When the polar Pca2₁ phase of Hf$_{0.5}$Zr$_{0.5}$O$_{2}$ with 6.25 cat.% Mg and compensating vacancies on 3.12% of O sites (uniform cation-plane-crossing switching path through Pbcm (oxygen crosses), (001) film, ε$_{biax}$ = -2%, one quasirandom Hf$_{15}$Zr$_{15}$Mg$_{2}$O$_{62}$ cell) is calculated with DFT-r2SCAN (remark: the same calculation in r2SCAN+rVV10 missed its lab check; real films switch at far lower fields), the E$_{c}$ (intrinsic, max. path slope, forward) is 24.7 MV/cm and the intrinsic switching field from the maximum slope of the energy path, backward is 14.3 MV/cm.
When Pca2₁ Hf$_{0.5}$Zr$_{0.5}$O$_{2}$ with Sr on 3.12% and W on 3.12% of the cation sites (zero stress, single Hf$_{15}$Zr$_{15}$SrWO$_{64}$ SQS, homogeneous polarization switching via the tetragonal phase) is calculated with DFT (LDA) (remark: the same calculation in r2SCAN+rVV10 missed its lab check; probably an upper bound; real films switch at far lower fields), the E$_{c}$ (intrinsic, max. path slope, forward) is 11.7 MV/cm and the intrinsic switching field from the maximum slope of the energy path, backward is 11.7 MV/cm.
When Pca2₁ ZrO$_{2}$ with Ba on 3.12% and Ta on 6.25% of the cation sites (stress-free cell, one SQS of composition Zr$_{29}$Ta$_{2}$BaO$_{64}$, uniform +P to -P reversal, polar ↔ spacer layers) is calculated with DFT (LDA) (remark: the same calculation in r2SCAN+rVV10 missed its lab check; real films switch at far lower fields), the E$_{c}$ (intrinsic, max. path slope, forward) is 9.9 MV/cm and the intrinsic switching field from the maximum slope of the energy path, backward is 10.1 MV/cm.
When Pca2₁ HfO$_{2}$ with Y on 6.25% and Ta on 6.25% of the cation sites (ε = -2% (biaxial), (001) film, Hf$_{28}$Y$_{2}$Ta$_{2}$O$_{64}$ SQS supercell, uniform P reversal along the tetragonal-mediated path) is calculated with DFT-PBEsol (remark: the same calculation in r2SCAN+rVV10 missed its lab check; real films switch at far lower fields), the E$_{c}$ (intrinsic, max. path slope, forward) is 20.3 MV/cm and the intrinsic switching field from the maximum slope of the energy path, backward is 24.4 MV/cm.
We ran DFT (LDA) on Al–Sc co-doped polar o-phase Hf$_{0.5}$Zr$_{0.5}$O$_{2}$ (Pca2_1) with Al on 3.12% and Sc on 3.12% of cation sites, compensated by vacancies on 1.56% of O sites (zero stress, single Hf$_{15}$Zr$_{15}$AlScO$_{63}$ SQS, homogeneous polarization switching via the tetragonal phase) (remark: the same calculation in r2SCAN+rVV10 missed its lab check; real films switch at far lower fields) and found that its E$_{c}$ (intrinsic, max. path slope, forward) is 9.6 MV/cm and its intrinsic switching field from the maximum slope of the energy path, backward is 8.9 MV/cm.
When the polar Pca2₁ phase of Hf$_{0.5}$Zr$_{0.5}$O$_{2}$ with 3.12 cat.% Ba and compensating vacancies on 1.56% of O sites (ε = +1% (biaxial), (001) film, Zr$_{16}$Hf$_{15}$BaO$_{63}$ SQS supercell, uniform P reversal along the tetragonal-mediated path) is calculated with r²SCAN+rVV10 (remark: this method missed its lab check; the tetragonal structure is distorted; real films switch at far lower fields), the E$_{c}$ (intrinsic, max. path slope, forward) is 12.2 MV/cm and the intrinsic switching field from the maximum slope of the energy path, backward is 10.1 MV/cm.
When the polar Pca2₁ phase of Hf$_{0.5}$Zr$_{0.5}$O$_{2}$ with 6.25 cat.% Gd and compensating vacancies on 1.56% of O sites (uniform cation-plane-crossing switching path through Pbcm (oxygen crosses), (001) film, ε$_{biax}$ = +2%, one quasirandom Hf$_{15}$Zr$_{15}$Gd$_{2}$O$_{63}$ cell) is calculated with DFT-PBEsol (remark: the same calculation in r2SCAN+rVV10 missed its lab check; real films switch at far lower fields), the E$_{c}$ (intrinsic, max. path slope, forward) is 16.2 MV/cm and the intrinsic switching field from the maximum slope of the energy path, backward is 15.7 MV/cm.
We ran DFT-r2SCAN on Pca2₁ Hf$_{0.5}$Zr$_{0.5}$O$_{2}$ with Ba on 6.25% and Ta on 12.5% of the cation sites (zero stress, single Hf$_{13}$Zr$_{13}$Ta$_{4}$Ba$_{2}$O$_{64}$ SQS, homogeneous polarization switching via the tetragonal phase) (remark: the same calculation in r2SCAN+rVV10 missed its lab check; real films switch at far lower fields) and found that its E$_{c}$ (intrinsic, max. path slope, forward) is 10.2 MV/cm and its intrinsic switching field from the maximum slope of the energy path, backward is 14.0 MV/cm.